DD-r²SCANH gives a substitutional calcium impurity at the magnesium site in magnesium oxalate (P2_1/c, #14) (on 1 of 4 sublattice sites) a calculated largest gap near E_F of 7.354 eV and a calculated HOMO-LUMO gap of 7.354 eV. HSE06 predicts that a neutral sulfur-on-tellurium antisite defect (site 1 of 6) in Cd5STe6Zn2 (P1, #1) (28-site supercell) has a calculated largest gap near E_F of 1.490 eV and a calculated HOMO-LUMO gap of 1.490 eV. DD-RSH-CAM predicts that a neutral indium-on-aluminum antisite defect (site 4 of 5) in Al5As4InP2 (P1, #1) (24-site supercell) has a calculated largest gap near E_F of 2.438 eV and a calculated HOMO-LUMO gap of 2.438 eV. RS-DDH gives a neutral aluminum-on-indium antisite defect (site 3 of 3) in Al4GaIn3N8 (Cm, #8) (32-site supercell) a calculated largest gap near E_F of 2.978 eV and a calculated HOMO-LUMO gap of 2.978 eV. HSE06 predicts that Ba3NaNbO6 (R-3c, #167) has a calculated largest gap near E_F of 4.654 eV and a calculated HOMO-LUMO gap of 4.654 eV. DD-r²SCANH gives LiLa2FeO6 (R-3) (remark: not the ground state) a calculated largest gap near E_F of 2.382 eV, a calculated HOMO-LUMO gap of 2.382 eV and a highest spin magnetic moment among all atomic sites of 2.742 Bohr magnetons. DD-r²SCANH predicts that Ti substituting for Zr in ZrBr2I2 (P-1) (1 in 6) has a calculated largest gap near E_F of 3.078 eV and a calculated HOMO-LUMO gap of 3.078 eV. optB86b-vdW gives P substituting for O (next to 3 Ca and 3 Mg) in Ca2MgO3 (P-3m1) (1 in 12) a calculated largest gap near E_F of 2.332 eV and a calculated HOMO-LUMO gap of 0.000 eV. r2SCAN predicts that a substitutional sulfur impurity at the tellurium site (next to 6 Sn) in PbSeSnTe (R-3m, #166) (on 1 of 8 sublattice sites) (remark: doubtful: the cells may differ in a second way, such as a distortion that only some of them made, so their differences needn't come from the stated change) has a calculated largest gap near E_F of 0.391 eV and a calculated HOMO-LUMO gap of 0.391 eV. HSE06 predicts that a substitutional bismuth impurity at the phosphorus site in chalcopyrite-type zinc tin phosphide (12.5% Bi doping) has a calculated largest gap near E_F of 0.928 eV and a calculated HOMO-LUMO gap of 0.928 eV. When undoped ZnSnP2 (chalcopyrite, I-42d) is measured, the band gap is 1.66 eV (at Γ). DD-r²SCANH predicts that a neutral Be vacancy in CsBe2I5 (C2) (32-atom cell) has a calculated largest gap near E_F of 3.039 eV and a calculated HOMO-LUMO gap of 2.690 eV. rVV10 predicts that a substitutional selenium impurity at the iodine site in I2O2Sr2Zn (C2/m, #12) (on 1 of 12 sublattice sites) has a calculated largest gap near E_F of 2.523 eV and a calculated HOMO-LUMO gap of 0.123 eV.